Q: What does BEEF-vdW give for Mg2MnGa3 [R-3m]?
A: The D(E) averaged from about 0.4 eV below to about 0.4 eV above E$_{F}$ is 0.390 states/eV per atom and the maximum atom-resolved spin moment is 2.383 μB.

Q: What does DFT (r2SCAN) give for GaAuCa [Pnma] (+5.4% shear deformation between [001] and [100])?
A: The D(E) averaged from about 0.4 eV below to about 0.4 eV above E$_{F}$ is 0.451 states/eV per atom, the E(ε) − E(0) is 4.497 meV atom⁻¹ and the stress in shear is 1.223 GPa.

Q: What does DFT (r2SCAN) give for ordered ScHf$_{0.5}$Zr$_{1.5}$Zn$_{3}$ [I4mm] ((001) biaxial strain, ε = +1%)?
A: The D(E) averaged from about 0.4 eV below to about 0.4 eV above E$_{F}$ is 0.652 states/eV per atom, the E(ε) − E(0) is 0.872 meV atom⁻¹ and the avg. in-plane stress (+ = tension) is 0.835 GPa.

Task: estimate the LDA+SOC result for Hf3Co6B3Si2Ge [Fmm2] (-2.25% biaxial strain in the (001) plane, other dimensions held).
Answer: D(E) averaged from about 0.4 eV below to about 0.4 eV above E$_{F}$ 0.495 states/eV per atom, E(ε) − E(0) 21.18 meV atom⁻¹ and avg. in-plane stress (+ = tension) -14.24 GPa

Q: What does optPBE-vdW give for ordered Ga$_{2}$Si$_{0.75}$Ge$_{0.25}$O [C2] (+3% (100) biaxial strain, out-of-plane dimension fixed)?
A: The D(E) averaged from about 0.4 eV below to about 0.4 eV above E$_{F}$ is 0.124 states/eV per atom.

Task: estimate the hybrid DFT (HSE06) result for Co$_{6}$WTa$_{5}$ [Immm] (constrained to the Ta$_{5}$WMo$_{6}$ lattice).
Answer: D(E) averaged from about 0.4 eV below to about 0.4 eV above E$_{F}$ 0.372 states/eV per atom, spin polarisation near the Fermi level 39.76 % and maximum atom-resolved spin moment 2.019 μB

Task: estimate the hybrid DFT (HSE06) result for Ir6Al5Si [Cmmm].
Answer: D(E) averaged from about 0.4 eV below to about 0.4 eV above E$_{F}$ 0.409 states/eV per atom

Task: estimate the DFT-LDA result for Ti$_{2}$VSi$_{3}$C$_{6}$ [P3m1].
Answer: D(E) averaged from about 0.4 eV below to about 0.4 eV above E$_{F}$ 0.311 states/eV per atom

Q: What does v2-sregTM give for Pd$_{6}$Ta$_{7}$ [R$\bar{3}$m]?
A: The D(E) averaged from about 0.4 eV below to about 0.4 eV above E$_{F}$ is 0.872 states/eV per atom.

Task: estimate the MVS result for Co3Ni3PtRu [Fmmm, no. 69].
Answer: D(E) averaged from about 0.4 eV below to about 0.4 eV above E$_{F}$ 0.975 states/eV per atom, spin polarisation near the Fermi level -68.87 % and maximum atom-resolved spin moment 2.093 μB

Task: estimate the DFT (PBEsol) result for NiAuCuIn [F-43m].
Answer: D(E) averaged from about 0.4 eV below to about 0.4 eV above E$_{F}$ 0.436 states/eV per atom

Task: estimate the hybrid DFT (HSE06) result for R-phase TiNi [P$\bar{3}$] (+0.5% [0001] uniaxial strain) (remark: doubtful: the cell may not be fully relaxed).
Answer: D(E) averaged from about 0.4 eV below to about 0.4 eV above E$_{F}$ 0.686 states/eV per atom, E(ε) − E(0) 0.241 meV atom⁻¹ and axial stress under uniaxial loading (tensile positive) 0.487 GPa